Computed values

When TiRhCuGa (F-43m, No. 216) ((111) in-plane biaxial strain of -2.4%) is calculated with r2SCAN meta-GGA (remark: without LO-TO splitting), the highest phonon wavenumber at q = 0 (without LO–TO splitting) is 258 cm^-1.
When Ta3NbRh4In2 (Amm2, No. 38) is calculated with PET-OMAD-S (machine-learned potential) (remark: without LO-TO splitting), the highest phonon wavenumber at q = 0 (without LO–TO splitting) is 224 cm^-1.
When GeSc2Te4 (R-3m, No. 166) ((0001) in-plane biaxial strain of +1.5%, no out-of-plane cell relaxation) is calculated with r2SCAN+rVV10 (remark: without LO-TO splitting), the highest phonon wavenumber at q = 0 (without LO–TO splitting) is 241 cm^-1.
We ran DFT-LDA on Ni2In (Fd-3m, No. 227) (remark: without LO-TO splitting) and found that its highest phonon wavenumber at q = 0 (without LO–TO splitting) is 346 cm^-1.
We ran DFT (PBEsol) on NaPN2 (Fd-3m, No. 227) (remark: without LO-TO splitting) and found that its highest phonon wavenumber at q = 0 (without LO–TO splitting) is 1362 cm^-1.
When TlLaHgBr6 (P312) (at 1 GPa) is calculated with DFT-LDA (remark: without LO-TO splitting), the highest phonon wavenumber at q = 0 (without LO–TO splitting) is 173 cm^-1.
We ran HSE06 hybrid DFT on rhombohedral Ni3C ((0001) in-plane biaxial strain of +2.4%) (remark: without LO-TO splitting) and found that its highest phonon wavenumber at q = 0 (without LO–TO splitting) is 690 cm^-1.
When GeSi7C8 (P-4m2) is calculated with DFT (PBEsol) (remark: without LO-TO splitting), the highest phonon wavenumber at q = 0 (without LO–TO splitting) is 935 cm^-1.